β-Si$_3$N$_4$(0001) surface terminated with 6.0 NH$_2$ and 6.0 NH per nm², band of the umbrella of SiH3 bonded to N (mixed with the antisymmetric deformation of SiH3 bonded to N; one mode per cell) at the reacting site after the step N-H* + SiH3(NiPr2) → N-SiH3* + HNiPr2, in-plane cell area of 1.5 nm² | DFT (PBEsol) (remark: such values missed their lab check in r2SCAN+rVV10; the product may have lower forms) | harmonic wavenumber 946 cm-1
otherwise H-passivated Si(110) surface, reaction Ge2H6(g) → GeH3* + GeH3* (dissociative adsorption) at two bonded surface atoms (bare Si and bare Si), A = 1.25 nm² per surface cell | rev-vdW-DF2//r2SCAN+rVV10 (remark: r2SCAN+rVV10 missed its lab check on barriers) | activation barrier (from the adsorbed state) 0.39 eV | transition-state energy (relative to the separated reactants) -0.12 eV | overall barrier (largest rise from any state to a later one) 0.39 eV
wurtzite GaN [P63mc], interstitial O, net spin 1 μB at charge +1 and 0 μB at charge 0 | HISS (remark: the same atoms are lower as another defect; such barriers missed their lab check, and real ones can be far lower) | Marcus capture barrier (hole capture at charge 0) 0.03 eV
Mo(110), with half a layer of O in threefold hollows (2×1), reaction H2 → H* + H* (on the surface's metal atoms), 1.12 nm² cell, gas at 10 Pa | transition-state theory on r2SCAN+rVV10 (remark: this method missed its lab check on barriers) | log10 of the reverse rate constant in s⁻¹ (250 °C) 5.3 | log10 of the reaction probability per collision (250 °C) -1.5